Within r2SCAN+rVV10, dichlorobis(cyclopentadienyl)hafnium adsorbed on clean distorted cubic-phase TaN(100) (1.54 nm² cell) (remark: a structure isn't fully relaxed; its electronic state is in doubt; the ideal slab's distortion is peculiar to this cell) is found to have a shortest Hf–N distance between the molecule and the surface (Hf in the molecule, N in the surface) of 2.15 Å, a shortest Cl–Ta distance between the molecule and the surface (Cl in the molecule, Ta in the surface) of 2.54 Å, an adsorption-induced elongation of the molecule's longest-stretched Hf-Cl bond of 11 % and a total Bader charge of the adsorbed molecule of -0.14 e.
Within transition-state theory on rev-vdW-DF2//r2SCAN+rVV10, the reaction C4H9S* → C4H8 + S* + H* at a full inhibitor layer of butanethiol (bound by BuSH → C4H9S* + H*; 0.8 per nm²) on adsorbate-free amorphous HfO₂ (1.19 nm² cell) (remark: r2SCAN+rVV10 missed its lab check on layers' densities and losses; one patch of a glass that a learned potential made) is found to have a base-10 logarithm of the per-site net rate in s⁻¹ at 150 °C, assuming no competing reactions of -12.5, a base-10 logarithm of the per-site net rate in s⁻¹ at 250 °C, assuming no competing reactions of -7.6, a base-10 logarithm of the per-site net rate in s⁻¹ at 350 °C, assuming no competing reactions of -4.2 and a base-10 logarithm of the per-site net rate in s⁻¹ at 450 °C, assuming no competing reactions of -1.8.
Within transition-state theory on ωB97M-V//r2SCAN+rVV10, the reaction Mo(NMe2)3* + H2 → MoH(NMe2)2* + HNMe2 (with further changes of bonds) on hydroxylated monoclinic ZrO2(-111), with 4.5 bridging OH per nm², carrying the product of O-H* + Mo(NMe2)4 → O-Mo(NMe2)3* + HNMe2 (1.33 nm² cell, gas at 10 Pa) (remark: not checked against measurements; a barrierless path may exist; a structure isn't fully relaxed; the precursor's own reaction is doubtful) is found to have a log kb (base 10, backward reaction, s⁻¹) at 250 °C of 6.1.
H2 adsorbed on a full inhibitor layer of 3-hexyne (bound by hexyne + H* → C6H11*; 2.7 per nm²) on amorphous WO3 with 4.1 OH per nm² (a model of tungsten's native oxide) (1.46 nm² cell) was studied in r2SCAN+rVV10 (remark: one patch of a glass that a learned potential made), where its minimum adsorbate–surface H–H distance equals 2.29 Å and its total Bader charge of the adsorbed molecule equals 0.01 e.
Within transition-state theory on optB88-vdW//r2SCAN+rVV10, the reaction O-[C4H12NSi]* + MoCl5 → O-MoCl4* + [C4H12NSi]Cl at a full inhibitor layer of bis(dimethylamino)dimethylsilane (bound by SiMe2(NMe2)2 + H* → SiC4H12N* + C2H7N; 2.0 per nm²), less one molecule per cell, on OH-terminated a-MoO₃ (4.1 OH/nm²) as a model for molybdenum native oxide (1.46 nm² cell, gas at 10 Pa) (remark: not checked against measurements; an unconfirmed saddle; one patch of a glass that a learned potential made; with estimated vibrations) is found to have a base-10 logarithm of the per-site net rate in s⁻¹ at 250 °C, assuming no competing reactions of -3.3, a base-10 logarithm of the per-site net rate in s⁻¹ at 400 °C, assuming no competing reactions of -2.0 and a base-10 logarithm of the per-site net rate in s⁻¹ at 550 °C, assuming no competing reactions of -1.6.
The reaction O-H* + RuCpEt(CO)2 → O-Ru(C5H5)(CO)2* + C2H6 (RuCpEt(CO)2 = dicarbonyl(cyclopentadienyl)(ethyl)ruthenium) at a full inhibitor layer of acetic acid (bound by AcOH + OH* → C2H3O2* + H2O; 3.4 per nm²), less one molecule per cell, on amorphous SiO2 with 4.1 OH per nm² (1.45 nm² cell, gas at 10 Pa) was studied in transition-state theory on r2SCAN+rVV10 (remark: not checked against measurements; one patch of a glass that a learned potential made; the slab has a lower form; with estimated vibrations), where its log10 A (s⁻¹), reaction from the adsorbed state, 250 °C equals 12.9 and its log10 of the first-order rate constant for reaction of the adsorbed species, in s⁻¹, at 250 °C equals -2.5.
The reaction Ge-H* + MoO2Cl2 → Ge-MoO2Cl* + HCl on Si₀.₅Ge₀.₅(100)-2×1 surface with one hydrogen atom bonded to each end of every dimer (1.22 nm² cell, gas at 10 Pa) was studied in transition-state theory on HSE06-D3(BJ)//r2SCAN+rVV10 (remark: r2SCAN+rVV10 missed its lab check on sticking probabilities; one random arrangement of the alloy; with estimated vibrations), where its base-10 logarithm of the per-site net rate in s⁻¹ at 150 °C, assuming no competing reactions equals -5.2, its base-10 logarithm of the per-site net rate in s⁻¹ at 250 °C, assuming no competing reactions equals -4.1, its base-10 logarithm of the per-site net rate in s⁻¹ at 350 °C, assuming no competing reactions equals -3.4 and its base-10 logarithm of the per-site net rate in s⁻¹ at 450 °C, assuming no competing reactions equals -2.9.
Within transition-state theory on r2SCAN+rVV10, the reaction Ru(cymene)(chd) → Ru(chd)* + cymene* (Ru(cymene)(chd) = (1,3-cyclohexadiene)(p-cymene)ruthenium) at a full inhibitor layer of butanethiol (bound by BuSH → C4H9S* + ½ H2; 5.6 per nm²), less one molecule per cell, on clean (100)-oriented TiN surface (1.78 nm² cell, gas at 10 Pa) (remark: not checked against measurements; a surface atom is drawn up, over an unknown barrier; from a constrained structure, not a true saddle; its electronic state is in doubt; the reference layer relaxed to a lower form; with estimated vibrations) is found to have a log10 A (s⁻¹), reaction from the adsorbed state, 250 °C of 12.6 and a log10 of the first-order rate constant for reaction of the adsorbed species, in s⁻¹, at 250 °C of -50.8.
Within RPBE//r2SCAN+rVV10, the reaction C3H9Si* → CH3* + C2H6Si* at a full inhibitor layer of chlorotrimethylsilane (bound by SiMe3Cl → SiC3H9* + Cl*; 2.0 per nm²) on bare (110) face of tungsten (1.48 nm² cell) (remark: r2SCAN+rVV10 missed its lab check on layers' densities and losses; the products may lie far above their lowest places) is found to have a ΔE_rxn to the adsorbed products of 0.54 eV.
Within transition-state theory on r2SCAN+rVV10, the reaction [C8H18O3P]H* + Hf(NMe2)4 → [C8H18O3P]Hf(NMe2)3* + HNMe2 (Hf(NMe2)4 = tetrakis(dimethylamido)hafnium) at a full inhibitor layer of octylphosphonic acid (bound by OctPO3H2 → PC8H18O3* + ½ H2; 5.7 per nm²) on bare (0001) face of ruthenium (1.57 nm² cell, gas at 10 Pa) (remark: not checked against measurements; a lower path may exist; an inhibitor lifts off the surface, over an unknown barrier; from a constrained structure, not a true saddle; with estimated vibrations) is found to have a log10 A (s⁻¹), reaction from the adsorbed state, 250 °C of 8.6 and a log10 of the first-order rate constant for reaction of the adsorbed species, in s⁻¹, at 250 °C of -77.4.
Bis(ethylcyclopentadienyl)ruthenium adsorbed on a full inhibitor layer of pinacolborane (bound by HBpin + H* → BC6H12O2* + H2; 1.7 per nm²), less one molecule per cell, on amorphous Si₃N₄, surface groups: 4.3 NH₂/nm² + 4.3 NH/nm² (1.16 nm² cell) was studied in r2SCAN+rVV10 (remark: one patch of a glass that a learned potential made; the slab has a lower form), where its shortest H–Si distance between the molecule and the surface (H in the molecule, Si in the surface) equals 2.90 Å, its z(Ru, precursor) − z(top heavy atom, undisturbed layer) equals -0.9 Å and its total Bader charge of the adsorbed molecule equals -0.01 e.
The initial uptake of tricarbonyl(trimethylenemethane)ruthenium with no inhibitor on Co(0001), with a full layer of H in fcc hollows versus amorphous SiO2 with 4.1 OH per nm² (precursor at 10 Pa) was studied in transition-state theory on optB88-vdW//r2SCAN+rVV10 (no better than guessing on published processes) (remark: r2SCAN+rVV10 missed its lab check on sticking probabilities; first steps on ideal surfaces, not a film's selectivity; one patch of a glass that a learned potential made; the limits are for a further step that takes 1 s or no time; the reference surface relaxed to a lower form; the slab has a lower form; this approach missed its lab check on selectivity; uptake on H-covered Co may be too low), where its lower bound on log10[r(H/Co)/r(SiO₂)] at 250 °C equals -16.4, its lower bound on log10[r(H/Co)/r(SiO₂)] at 350 °C equals -14.3, its upper limit of log10 of the uptake rate on H-precovered Co divided by that on SiO₂ at 250 °C equals -14.2 and its upper limit of log10 of the uptake rate on H-precovered Co divided by that on SiO₂ at 350 °C equals -10.4.
The reaction MoCl5 → MoCl4* + Cl* at a full inhibitor layer of butanal (bound by butanal → C4H7O* + ½ H2; 6.1 per nm²) on bare (0001) face of cobalt (1.47 nm² cell) was studied in r2SCAN+rVV10 (remark: not checked against measurements; an unconfirmed saddle; the adsorbed precursor is ionized, so this holds only at about one per cell; the inhibitors move aside, over an unknown barrier), where its activation energy from the adsorbed state equals 2.09 eV.
The reaction SiC4H11* → C4H9* + SiH* + H* at a full inhibitor layer of butylsilane (bound by SiH3(nBu) → SiC4H11* + ½ H2; 6.1 per nm²) on bare (111) face of copper (1.48 nm² cell) was studied in RPBE//r2SCAN+rVV10 (remark: r2SCAN+rVV10 missed its lab check on layers' densities and losses; other bonds change too; the products may lie far above their lowest places), where its ΔE_rxn to the adsorbed products equals 1.46 eV.
Within transition-state theory on optB88-vdW//r2SCAN+rVV10, HfCl4 adsorbed on a full inhibitor layer of 3-hexyne (bound by hexyne + H* → C6H11*; 2.8 per nm²), less one molecule per cell, on native cobalt oxide, modelled as wurtzite CoO(0001) with 5.7 bridging OH/nm² (1.40 nm² cell) (remark: not checked against measurements; this method nearly closes the oxide's gap; with estimated vibrations) is found to have an activation energy for molecular desorption from the Arrhenius equation at 250 °C of 2.87 eV, a decadic logarithm of the molecular desorption rate constant in s⁻¹ at 150 °C of -16.3, a decadic logarithm of the molecular desorption rate constant in s⁻¹ at 250 °C of -9.8 and a decadic logarithm of the molecular desorption rate constant in s⁻¹ at 350 °C of -5.3.
Within transition-state theory on r2SCAN+rVV10, H2 adsorbed on AlN(0001), with NH2 on three in four of the top Al atoms and NH3 on the rest, carrying the product of N-H* + MoCp2H2 → N-MoH2(C5H5)* + CpH (1.00 nm² cell) (remark: not checked against measurements; the polar slab has an unscreened field; the precursor's own reaction is doubtful) is found to have a lg(A/s⁻¹) for desorption of the undissociated molecule, T = 250 °C of 13.0, a decadic logarithm of the molecular desorption rate constant in s⁻¹ at 250 °C of 13.0, a decadic logarithm of the molecular desorption rate constant in s⁻¹ at 350 °C of 13.0 and a decadic logarithm of the molecular desorption rate constant in s⁻¹ at 450 °C of 13.0.
Within transition-state theory on optB88-vdW//r2SCAN+rVV10, the reaction Hf(NMe2)4 → C8H23HfN4* + H* (by C-H scission, on the surface's metal atoms; Hf(NMe2)4 = tetrakis(dimethylamido)hafnium) at a full inhibitor layer of butanethiol (bound by BuSH → C4H9S* + ½ H2; 5.0 per nm²), less one molecule per cell, on Mo(110)-(2×1)-O (0.5 ML, threefold hollow sites) (1.82 nm² cell, gas at 10 Pa) (remark: not checked against measurements; a product has no bond to the surface, and might desorb; an unconfirmed saddle; assumes that the H is carried off; the inhibitors move aside, over an unknown barrier; the reference layer relaxed to a lower form; with estimated vibrations) is found to have a base-10 logarithm of the per-site net rate in s⁻¹ at 150 °C, assuming no competing reactions of -16.1, a base-10 logarithm of the per-site net rate in s⁻¹ at 250 °C, assuming no competing reactions of -14.5 and a base-10 logarithm of the per-site net rate in s⁻¹ at 350 °C, assuming no competing reactions of -13.3.
Within transition-state theory on rev-vdW-DF2//r2SCAN+rVV10, the reaction Ru(tmm)(CO)3 → Ru(tmm)(CO)2* + CO (Ru(tmm)(CO)3 = tricarbonyl(trimethylenemethane)ruthenium) at a full inhibitor layer of butylphosphonic acid (bound by BuPO3H2 + OH* → PC4H10O3* + H2O; 3.8 per nm²), less one molecule per cell, on non-crystalline RuO₂ skin on Ru(0001) carrying 3.8 OH groups per nm² (native oxide of ruthenium, modelled) (1.57 nm² cell, gas at 10 Pa) (remark: not checked against measurements; from a constrained structure, not a true saddle; its electronic state is in doubt; one patch of a glass that a learned potential made; the reference layer relaxed to a lower form; with estimated vibrations) is found to have a log10 of the first-order rate constant for reaction of the adsorbed species, in s⁻¹, at 250 °C of -25.0.
Within optB88-vdW//r2SCAN+rVV10, the reaction C3H9OSi* + H* → C3H10OSi at a full inhibitor layer of (dimethylamino)trimethylsilane (bound by SiMe3(NMe2) + H* → SiC3H9* + C2H7N; 2.8 per nm²) on hydroxylated wurtzite ZnO(0001), with 5.6 bridging OH per nm² (1.44 nm² cell) (remark: r2SCAN+rVV10 missed its lab check on layers' densities and losses; the polar slab has an unscreened field; the saddle may be that of another motion) is found to have an activation barrier of 1.40 eV.
The reaction [C4H9S]* + Ru(tmm)(CO)3 → [C4H9S]Ru(tmm)(CO)2* + CO (Ru(tmm)(CO)3 = tricarbonyl(trimethylenemethane)ruthenium) at a full inhibitor layer of butanethiol (bound by BuSH → C4H9S* + H*; 2.5 per nm²), less one molecule per cell, on bare TiC(100) (1.21 nm² cell) was studied in r2SCAN+rVV10, where its reacting Ru-S distance at the transition state equals 3.29 Å and its reacting Ru-C distance at the transition state equals 3.04 Å.
Tricarbonyl(trimethylenemethane)ruthenium adsorbed on a full inhibitor layer of aniline (bound by aniline → C6H6N* + H*; 2.7 per nm²), less one molecule per cell, on adsorbate-free amorphous Al₂O₃ (1.11 nm² cell) was studied in transition-state theory on rev-vdW-DF2//r2SCAN+rVV10 (remark: not checked against measurements; one patch of a glass that a learned potential made; with estimated vibrations), where its activation energy for molecular desorption from the Arrhenius equation at 250 °C equals 0.74 eV, its decadic logarithm of the molecular desorption rate constant in s⁻¹ at 150 °C equals 8.7, its decadic logarithm of the molecular desorption rate constant in s⁻¹ at 250 °C equals 10.4 and its decadic logarithm of the molecular desorption rate constant in s⁻¹ at 350 °C equals 11.6.
Within HSE06-D3(BJ)//r2SCAN+rVV10, the reaction Si-H* + RuO4 → Si-(RuO4·H)* on hydrogen-terminated silicon (110) surface with one H atom on each topmost Si (1.25 nm² cell) (remark: not checked against measurements) is found to have a ΔE_rxn (separated reactants → adsorbed products) of -3.67 eV.
The reaction Si-H* + MoF6 → Si-MoF5* + HF on 4H-SiC(0001) surface with each outermost Si atom capped by a single H (0.98 nm² cell) was studied in optB88-vdW//r2SCAN+rVV10 (remark: r2SCAN+rVV10 missed its lab check on barriers; an electron probably moves on adsorption; its electronic state is in doubt; on the hexagonally stacked one of this polytype's two terraces), where its activation energy from the adsorbed state equals 2.52 eV.
Within r2SCAN+rVV10, MoO2Cl2 adsorbed on a full inhibitor layer of aniline (bound by aniline → C6H6N* + ½ H2; 3.0 per nm²) on bare (111) face of rhodium (0.99 nm² cell) (remark: r2SCAN+rVV10's magnetism here may be an artefact) is found to have a d(O_mol···H_inh), shortest of 2.25 Å, a d(Cl_mol···H_inh), shortest of 2.35 Å, a d(Mo_mol···N_inh), shortest of 2.33 Å, a z(Mo, precursor) − z(top heavy atom, undisturbed layer) of -0.9 Å and a total Bader charge of the adsorbed molecule of -0.29 e.